First-principles data

compound, system, method, remark, mean energy of the minority-spin Mn d level in the valence band (above the valence band edge) [eV], bottom of the minority-spin Mn d level in the valence band (above the valence band edge) [eV], top of the minority-spin Mn d level in the valence band (above the valence band edge) [eV], filling of the minority-spin Mn d level in the valence band [%], share on Mn of the minority-spin Mn d level in the valence band [%]
"Mn-doped Si (Fd-3m, 3.12 at.% substitutional Mn, 1.5×10²¹ cm⁻³)", "neutral dopants in a periodic supercell, undoped r2SCAN lattice parameters, without SOC", LAK on r2SCAN geometries, not checked against measurements; its carriers are neither clearly free nor bound; the valence band edge is ill-defined, -0.72, -1.12, -0.310, 100, 29